DFT results

a free-standing (101) film of 8 cation layers cut from polar orthorhombic (Pca21) Hf0.5Zr0.5O2, polar axis c, Hf and Zr in alternate planes, with 3 × (O added as a peroxide) on each face per 37 Å² cell | PBEsol on r2SCAN+rVV10 geometries (remark: not checked against measurements; includes the effect of the field from its faces' net charge) | excess energy per surface area (mean of both faces, relative to the crystal and free O2 at 0 K): 2.051 J/m² | energy relative to the bulk monoclinic (P21/c) phase and free O2 at 0 K: 644.2 meV per cation
bare Ge(100), with buckled dimers (p(2×2)), C atom (bonded to 3 H and C) of intact adsorbed Pt(MeCp)Me3, coverage 0.78 per nm² | r2SCAN on r2SCAN+rVV10 geometries (remark: partly dissociated, with a bond stretched by over 18%; at best metastable, as a reacted form is lower) | Bader charge of C (ground state): 0.01 e | Bader charge of C (with the core hole, counting its charge): -1.15 e | adsorbate's gain of Bader electrons with the core hole (which overstates the charge transfer): 0.21
diamond cubic Si in Fd-3m, substitutional Te impurity next to a substitutional Sn impurity (TeSi–SnSi), most stable geometry for each charge state | DD-r2SCAN | relaxation volume (charge +2, Fermi level at the valence band top): 24.9 Å³ | relaxation volume (charge +2, Fermi level at the conduction band bottom): 19.4 Å³ | slope of the formation energy with tensile biaxial strain in the (001) plane (charge +2, Fermi level at the valence band top): -194 meV/% | slope of the formation energy with tensile strain under uniaxial stress along [110] (charge +2, Fermi level at the valence band top, minimum over orientations): -96 meV/% | slope of the formation energy with tensile strain under uniaxial stress along [110] (charge +2, Fermi level at the valence band top, maximum over orientations): -86 meV/%
a-InZnO (In:Zn = 2:1), O atom (neighbours In at 2.08 Å (which has 5 O), In at 2.15 Å (6 O), In at 2.19 Å (6 O), In at 2.23 Å (6 O)), pristine, quenched model 4, 1 eV broadening, energies calibrated against the measured ZnO peak | r2SCAN with half a core hole (remark: not checked against measurements; a learned potential made the glass) | peak cross-section of the O K-edge absorption (1st of 2 peaks): 1.22 Mb | peak cross-section of the O K-edge absorption (2nd of 2 peaks): 0.88 Mb
amorphous InGaZnO4 surface with 6.9 OH groups per nm², band of the antisymmetric deformation of CH3 bonded to C (2 modes per cell) at the reacting site after the step O-H* + ZnEt2 → O-ZnEt* + C2H6, simulation cell of 1.2 nm² | rev-vdW-DF2 (remark: such values missed their lab check in r2SCAN+rVV10; one small patch, and a learned potential made the glass; the product may have lower forms) | harmonic wavenumber (intensity-weighted mean): 1443 cm-1
rutile O2Sn in P42/mnm, substitutional In on the Sn site (InSn), spin state with total moment 1 μB for defect charge 0 and 0 μB for defect charge -1 | HISS (remark: this method missed its lab check) | transition level above valence band (0/-1): 1.19 eV | transition level below conduction band (0/-1): 2.86 eV
β-PbF2(111), reaction Pb(CH3)* + F* + CH4(g) → Pb(CH3)2* + HF(g) at a top Pb atom (originally bonded to 7 F), 1.35 nm² cell | RPBE//r2SCAN+rVV10 (remark: not checked against measurements; may include a rearrangement of the surface) | reaction energy of the ligand's uptake: 0.57 eV
cubic AsGa, substitutional Te on the As site next to substitutional O on the As site (TeAs–OAs), charge +1, spin 1/2, about C1 symmetry, nucleus: As with 4 Ga at 2.44 to 2.46 Å, 2.46 Å from the atom with the most spin | HSE06 (remark: this charge is never the stable one; the isotropic part lacks core polarization; in a test radical the isotropic part was over 25% off the all-electron value) | isotropic ⁷⁵As hyperfine coupling a: 84.3 MHz | axial ⁷⁵As hyperfine coupling b (A∥ = a + 2b): 14.8 MHz
amorphous Si46N32C26H28 (SiCN:H, [H] = 21 at.%), reaction Si-N + H2 → Si-H + H-N of one molecule with one Si-N bond, one representative scissile bond of 1.74 Å making angles of 90° and 129° at N, first shells: 2 N and 2 C around the attacked Si, 3 Si around the leaving N | PBE0-D3(BJ) on r2SCAN+rVV10 geometries (remark: the glass is a bond-switching model; this glass's gap and easiest reactions may be those of defects) | calculated gap of the cell at Γ (before the molecule comes): 3.19 eV | calculated gap of the cell at Γ (with the molecule beside it, before it reacts): 3.25 eV
SiO2(101) (α-cristobalite) with 4.9 F nm⁻², ligand transfer F* + WCl6 → Cl* + WFCl5, which hands Cl to a top Si atom (originally bonded to 3 O and 1 F), cell area 1.63 nm² | HSE06-D3(BJ)//r2SCAN+rVV10 (remark: not checked against measurements) | adsorption energy before reaction (negative if bound): -0.55 eV | reaction energy (from the separated reactants to the separated products): 0.29 eV | reaction energy (from the separated reactants to the adsorbed products, before desorption): -0.26 eV | desorption energy of the gaseous product: 0.55 eV
HfO2(-111) (monoclinic, clean surface), S atom (bonded to H and C, and to Hf of the surface; donating an H bond to O) of intact adsorbed MeSH, adsorbate coverage of 0.76 per nm² | PBEsol ΔSCF on r2SCAN+rVV10 geometries (remark: its lab check passed, but had no case like this; at best metastable, as a reacted form is lower) | core-level S 2p3/2 binding energy (from the vacuum level of the adsorbate-free surface, calibrated to one measured line): 168.66 eV
splitting of surface-bound SiH2Cl2 into adsorbed SiH2Cl and one chlorine adatom on the silicon-terminated (10-12) face of TaSi2 precovered with 17.7 tantalum atoms per square nanometer, A = 1.53 nm² | optB88-vdW//rev-vdW-DF2 (remark: the same calculation in rev-vdW-DF2 missed its lab check on clean surfaces' barriers; the layer has a lower arrangement that the search missed; the surface itself rearranges; further bonds break past the saddle) | energy of the transition state relative to the gas-phase reactant: -3.45 eV
the gas-phase dissociation LaH(iPr)2 → La(iPr)2 + H | PBE0-D3(BJ)//ωB97X-D3(BJ) (remark: not checked against measurements) | bond dissociation energy at 0 K: 2.87 eV
a-InZnO (In:Zn = 1:1), Zn atom (neighbours O at 1.87 and 1.91 Å; H at 1.66 Å; nearest metal Zn at 2.78 Å; 1.66 Å from the defect) at an O vacancy holding one H (charge 0; as H on metal; the missing O was bonded to 1 In and 2 Zn; nearest metals Zn at 1.8 Å, Zn at 1.9 Å, In at 2.7 Å, Zn at 3.2 Å and Zn at 3.7 Å) | HSE06 on r2SCAN geometries (remark: a learned potential made the glass; this form is never the stable one in HSE06) | net s spin on the atom (in its PAW sphere): 0.001 electrons | net p spin on the atom (in its PAW sphere): 0.014 electrons | net d spin on the atom (in its PAW sphere): 0.010 electrons
β-Si3N4(0001) with 6.0 NH2 and 6.0 NH per nm², reaction Al-N-H* + Ti(NMe2)4 → Al-N-Ti(NMe2)3* + HNMe2 (next cycle's ligand exchange; following N-H* + AlMe3 → N-AlMe2* + CH4 and then N-AlMe2* + NH3 → N-AlMe(NH2)* + CH4 and then N-AlMe(NH2)* + NH3 → N-Al(NH2)2* + CH4; the grafted Al is bonded to one N and two NH2 of the surface), 1.50 nm² cell | r2SCAN+rVV10 | highest occupied level of the slab (before the step, relative to vacuum): -4.43 eV | lowest unoccupied level of the slab (before the step, relative to vacuum): -0.80 eV | change in the cell's outward dipole (at the transition state, from the surface before the step): -0.46 e Å
reaction Sc(MeCp)3* → Sc(cyclo[C(CH2)CHCHCHCH])(MeCp)2* + H* on Al/Sc-terminated Al3Sc(111) precovered with 10.3 Sc per nm², A = 2.03 nm² | rev-vdW-DF2 (remark: this method missed its lab check on clean surfaces' barriers; the surface itself rearranges; only an estimate, as no saddle converged; a reactant or product has no intact minimum) | energy of the transition state relative to the gas-phase reactant: -3.67 eV